Simulation summary

Task: estimate the PBEsol on r²SCAN geometries result for the extrinsic stacking fault on (0001) in SiC in P63mc.
Answer: electron potential-energy step across the fault, towards the cation face -0.375 eV